vdW-DF3-opt2 gives Na2ZrF6 (sodium zirconium fluoride) (P-31m) a ΔEf of -3.47 eV/atom.
r²SCAN-L gives ordered Cs0.5Rb0.5KAuSb (Pm) (remark: doubtful: it includes the strain energy of another functional's geometry) a ΔEf of -0.58 eV/atom.
DFT-HSE06 gives CsZnAs (C2/m) (at 2 GPa) a computed band gap of 1.86 eV.
DFT-r2SCAN gives In5As3S3 (Pmm2) a length of lattice vector a of 4.192 Å, a cell length b of 12.54 Å, a unit cell dimension c of 5.994 Å, a volumetric mass density of 4.719 g/cc, a mean distance to the closest neighbouring atom of 2.518 Å and a mean separation ⟨d⟩ between sulfur and its 2 closest neighbors of 2.491 Å.
SevenNet-0 (machine-learned potential) gives the Pd-Ni-Au-In compound PdNiAuIn (Pmmm) (-1% isotropic strain within the (001) plane) (remark: doubtful: it relaxed to a cell whose proportions differ from the given one's by over 8%) a lowest Γ-point phonon frequency excluding acoustic modes (imaginary reported as negative) of 53.06 cm-1.
AM05 predicts that ordered Cd0.8Zn0.2Se (I-4m2) has a computed band gap of 0.76 eV.
DFT-HSE06 gives the Pd-Au-Cu compound Pd2AuCu2 (C2/m) a computed band gap of 0.00 eV.
DFT-PBEsol predicts that Cu2CdHfSe2Te2 (Fmm2) (-0.5% isotropic strain within the (001) plane) (remark: without LO-TO splitting) has an ω_max(Γ) of 229 cm-1.
DFT-PBEsol predicts that TiNb2Ru2N5 (P3m1) has an atomic volume of 10.1 Å³ per atom.
DFT-HSE06 gives ordered ZrTiGe0.5Si0.5 (P4mm) a ΔEf of -0.83 eV/atom.
DFT-r2SCAN gives CoAlSi (cobalt aluminum silicide) (P4/nmm) a computed band gap of 0.00 eV.
DFT-r2SCAN predicts that HfTa2C3 (hafnium tantalum carbide) (P-3m1) has a lowest Γ-point phonon frequency excluding acoustic modes (imaginary reported as negative) of 85.08 cm-1.
BEEF-vdW gives K2AgLiTeSe (I212121) (remark: doubtful) a hole conductivity effective mass (directional harmonic mean) of 0.489 m_e.
PET-OMat-S (machine-learned potential) predicts that the Zn-Al compound Zn4Al (Cmmm) (remark: without LO-TO splitting) has an ω_max(Γ) of 284 cm-1.
DFT-r2SCAN gives Ba2PI (R3m) a lowest Γ-point phonon frequency excluding acoustic modes (imaginary reported as negative) of 51.95 cm-1, a κl,avg (300 K) of 1.566 W/(m·K), a lattice thermal conductivity κ⊥ (normal to c) at 300 K of 1.901 W/(m·K), a c-axis lattice thermal conductivity at 300 K of 0.897 W/(m·K) and a mean κ_lat of the monoisotopic crystal at T = 300 K of 1.570 W/(m·K).
DFT-HSE06 gives LiCaSeCl (R3m) a computed min. direct gap of 4.074 eV.